Computed values

When triclinic C13H12ClNO2 [No. 2] is calculated with r2SCAN+rVV10, the band gap pressure coefficient is -133 meV/GPa, the theoretical volume deformation potential of the band gap a_V is 1.45 eV, the theoretical direct band gap deformation potential ∂E_g,dir/∂ln V is 1.68 eV and the hydrostatic bulk modulus is 10.9 GPa. When triclinic SnW3(PO4)6 [No. 1] is calculated with r2SCAN+U, the band gap pressure coefficient is 16.5 meV/GPa, the theoretical volume deformation potential of the band gap a_V is -0.92 eV, the theoretical direct band gap deformation potential ∂E_g,dir/∂ln V is -0.82 eV, the relative change in magnetic moment per unit volumetric strain, (dM/M)/(dV/V) is 0.03 and the hydrostatic bulk modulus is 55.6 GPa. We ran r2SCAN+rVV10 on tetragonal Cd4BeSe5 [No. 82] and found that its band gap pressure coefficient is 47.2 meV/GPa, its theoretical volume deformation potential of the band gap a_V is -2.76 eV, its theoretical direct band gap deformation potential ∂E_g,dir/∂ln V is -2.76 eV and its hydrostatic bulk modulus is 58.5 GPa. When monoclinic Sn4O(PO4)2 [No. 14] is calculated with r²SCAN, the band gap pressure coefficient is -173 meV/GPa, the theoretical volume deformation potential of the band gap a_V is 2.96 eV, the theoretical direct band gap deformation potential ∂E_g,dir/∂ln V is 3.11 eV and the hydrostatic bulk modulus is 17.1 GPa. We ran r²SCAN on Ho3ScO6 [R-3] (remark: 4f levels left out) and found that its band gap pressure coefficient is 31.8 meV/GPa, its theoretical volume deformation potential of the band gap a_V is -5.21 eV, its theoretical direct band gap deformation potential ∂E_g,dir/∂ln V is -5.21 eV and its hydrostatic bulk modulus is 164 GPa. We ran r²SCAN on rhombohedral Y3BiO6 [No. 148] and found that its band gap pressure coefficient is 0.0 meV/GPa, its theoretical volume deformation potential of the band gap a_V is 0.00 eV, its theoretical direct band gap deformation potential ∂E_g,dir/∂ln V is -0.10 eV and its hydrostatic bulk modulus is 141 GPa. When triclinic MgMn4Ta4Nb4O24 [No. 1] is calculated with r2SCAN+U, the band gap pressure coefficient is -12.2 meV/GPa, the theoretical volume deformation potential of the band gap a_V is 1.69 eV, the theoretical direct band gap deformation potential ∂E_g,dir/∂ln V is 1.45 eV, the relative change in magnetic moment per unit volumetric strain, (dM/M)/(dV/V) is 0.06 and the hydrostatic bulk modulus is 138 GPa. When monoclinic NaGa(NH2)4 [No. 14] is calculated with r2SCAN+rVV10, the band gap pressure coefficient is 128 meV/GPa, the theoretical volume deformation potential of the band gap a_V is -1.51 eV, the theoretical direct band gap deformation potential ∂E_g,dir/∂ln V is -1.47 eV and the hydrostatic bulk modulus is 11.8 GPa. We ran r2SCAN+U on orthorhombic Mn(SO2)2(AsF6)2 [No. 43] and found that its band gap pressure coefficient is 182 meV/GPa, its theoretical volume deformation potential of the band gap a_V is -1.77 eV, its theoretical direct band gap deformation potential ∂E_g,dir/∂ln V is -1.80 eV, its relative change in magnetic moment per unit volumetric strain, (dM/M)/(dV/V) is 0.00 and its hydrostatic bulk modulus is 9.7 GPa. When Rb2AgNbS4 [Fddd] is calculated with r2SCAN+rVV10, the band gap pressure coefficient is 3.0 meV/GPa, the theoretical volume deformation potential of the band gap a_V is -0.06 eV, the theoretical direct band gap deformation potential ∂E_g,dir/∂ln V is 0.20 eV and the hydrostatic bulk modulus is 19.3 GPa. When Bi3TaO7 [C2221] is calculated with r²SCAN, the band gap pressure coefficient is -9.8 meV/GPa, the theoretical volume deformation potential of the band gap a_V is 1.18 eV, the theoretical direct band gap deformation potential ∂E_g,dir/∂ln V is -0.07 eV and the hydrostatic bulk modulus is 120 GPa. When hexagonal K3Mo2Br9 [No. 176] is calculated with r2SCAN+U+rVV10, the band gap pressure coefficient is -93.8 meV/GPa, the theoretical volume deformation potential of the band gap a_V is 1.38 eV, the theoretical direct band gap deformation potential ∂E_g,dir/∂ln V is 1.38 eV, the relative change in magnetic moment per unit volumetric strain, (dM/M)/(dV/V) is 0.12 and the hydrostatic bulk modulus is 14.8 GPa. We ran r²SCAN on Sr3CaO4 [Cmmm] and found that its band gap pressure coefficient is -7.5 meV/GPa, its theoretical volume deformation potential of the band gap a_V is 0.74 eV, its theoretical direct band gap deformation potential ∂E_g,dir/∂ln V is 0.68 eV and its hydrostatic bulk modulus is 98.1 GPa. When monoclinic V4O3F9 [No. 5] is calculated with r2SCAN+U, the band gap pressure coefficient is 29.6 meV/GPa, the theoretical volume deformation potential of the band gap a_V is -0.74 eV, the theoretical direct band gap deformation potential ∂E_g,dir/∂ln V is -0.60 eV, the relative change in magnetic moment per unit volumetric strain, (dM/M)/(dV/V) is 0.05 and the hydrostatic bulk modulus is 25.1 GPa. When Cs3Co(NO2)6 [Fm-3] is calculated with r2SCAN+U, the band gap pressure coefficient is -57.8 meV/GPa, the theoretical volume deformation potential of the band gap a_V is 1.18 eV, the theoretical direct band gap deformation potential ∂E_g,dir/∂ln V is 1.17 eV and the hydrostatic bulk modulus is 20.4 GPa. When tetragonal BaPd2S3 [No. 92] is calculated with r²SCAN, the band gap pressure coefficient is 35.8 meV/GPa, the theoretical volume deformation potential of the band gap a_V is -2.05 eV, the theoretical direct band gap deformation potential ∂E_g,dir/∂ln V is -2.97 eV and the hydrostatic bulk modulus is 57.4 GPa.